a 5-layer stack of GaS in AbbA BccB AbbA BccB AbbA stacking, sites lettered from the bottom, anions in capitals; DFT (LDA) (remark: not checked against measurements); E_VBM − E_vac (top side) -5.740 eV; conduction band minimum relative to the top vacuum level -4.183 eV
Hf0.5Zr0.5O2:(La,F) in the polar Pca2₁ phase, 6.25% cation-site La and 3.12% anion-site F, no applied stress, one SQS realization with cell contents Hf15Zr15La2O62F2; DFT-r2SCAN (remark: not checked against measurements); Hill-averaged bulk modulus 198 GPa; Hill-averaged shear modulus 100 GPa
clean gold (111) surface, ordered monolayer of the thiol C10H5F17S (R-SH → RS* + ½ H2, R = 1H,1H,2H,2H-perfluorodecyl), surface density 2.29 molecules per nm², 1 in each cell; r²SCAN+rVV10 on rev-vdW-DF2 geometries (remark: not checked against measurements; without the herringbone reconstruction); bare-surface work function Φ_0 5.29 eV
gas-phase reaction HfCp2Cl2 + cyclo[NHSiH2NHSiH2] → Hf(NHSiH2NHSiH2(cyclo[CHCHCHCHCH]))CpCl2, second reactant: a molecular model of a silazane ring of two Si; surface modeled: silicon nitride; ωB97X-D3(BJ) (remark: the new group bends back onto the metal, which a surface may not allow; a structure keeps a stray imaginary mode); change in entropy from reactants to products at 298 K and 1 bar -168.8 J/(mol K); zero-point vibrational energy contribution to the heat of reaction 3.0 kJ/mol
N_O defect in amorphous InGaZnO4, O site with d(O–Ga) = 1.82 Å, d(O–Zn) = 2.01 Å, d(O–In) = 2.11 Å in the defect-free cell; DD-PBE0 (remark: a learned potential made the glass; not checked against measurements, and a related check on crystals missed; one site in one model); reaction energy E_r for occupying the vacant O site from ½N2 (charge state going from 0 to -1, electron chemical potential at the CBM, negative if downhill) -0.45 eV; reaction energy E_r for occupying the vacant O site from ½N2 (charge state going from +2 to -1, electron chemical potential at the CBM, negative if downhill) -1.66 eV
an isolated pair of neutral Fe and Br atoms, lowest electronic state found, relative to the separate atoms; scalar-relativistic r²SCAN (remark: not checked against measurements); interaction energy at a separation of 0.25 Å 9429.9 eV; interaction energy at a separation of 0.3 Å 6200.1 eV; interaction energy at a separation of 0.35 Å 4188.2 eV; interaction energy at a separation of 0.4 Å 2844.2 eV; interaction energy at a separation of 0.45 Å 2002.9 eV; interaction energy at a separation of 0.5 Å 1460.2 eV
a-SiO2 surface at a coverage of 4.1 Si-CH3 nm⁻², etch step (*O)2Si(CH3)2 + HCl(g) → (*O)SiCl(CH3)2 + *OH (HCl breaking the Si-O back bond), central Si with r(Si–O) = 1.64, 1.65 Å and r(Si–C) = 1.84, 1.85 Å before reaction, scissile bond 1.65 Å, A_cell = 1.45 nm²; HSE06-D3(BJ)//r²SCAN+rVV10 with a CCSD(T) cluster correction (remark: r2SCAN+rVV10 missed its lab check on barriers; may include the release of crowding strain; one patch of a glass that a learned potential made; one site of one small amorphous model); activation barrier relative to the adsorbed reactants 1.55 eV; energy of the transition state with respect to the infinitely separated reactants 1.26 eV; ΔE‡_rev 0.80 eV
dissociation of LaOCl into LaCl and O in the gas phase; PBE0-D3(BJ)//ωB97X-D3(BJ) (remark: not checked against measurements; a ground state's spin is unsure); BDE(0 K) 7.47 eV
β-silicon nitride, magnesium-vacancy pair (Mg_Si–v_N), 3-fold Si-coordinated N site, mean distance 1.73 Å, total magnetic moment 0 μB for q = -1 and 1 μB for q = -2; DFT-r2SCAN (remark: such values missed their lab check); ΔE_rel at q = -1, initial geometry q = -2 0.91 eV; electron–phonon coupling strength (Huang–Rhys factor) in charge state -1, from the geometry of charge state -2 21; effective vibrational energy ħΩ of the charge -1 state along the -1/-2 configuration coordinate 36 meV; ΔE_rel at q = -2, initial geometry q = -1 0.95 eV; electron–phonon coupling strength (Huang–Rhys factor) in charge state -2, from the geometry of charge state -1 21; effective vibrational energy ħΩ of the charge -2 state along the -1/-2 configuration coordinate 39 meV
1,2,4-triazole adsorbed on bare TiN(100), adsorbed as the whole molecule, 0.86 per square nanometre; r²SCAN+rVV10 (remark: this method missed its lab check); adsorption energy, defined as E(adsorbate/surface) − E(surface) − E(free adsorbate) -1.14 eV
dissociation of adsorbed CH3 into adsorbed CH2 and H on the Al/Co-terminated CoAl(110) surface; RPBE//rev-vdW-DF2 (remark: not checked against measurements); reaction energy for separately adsorbed reactants and products -0.02 eV
amorphous Al2O3 surface with OH at an areal density of 7.2 nm⁻², C atom (bonded to H, 2 C and Mg; one of 2 alike) of intact adsorbed MgCp2, adsorption density 0.90 nm⁻²; PBEsol ΔSCF on r²SCAN+rVV10 geometries (remark: not checked against measurements; one small patch, and a learned potential made the glass; the surface is metastable, as it has a lower form; partly dissociated, with a bond stretched by over 18%; a bond of the surface opens); ΔE_B(C 1s) relative to C bound to H, 2 C and Mg in the free Mg(C5H5)2 molecule -2.06 eV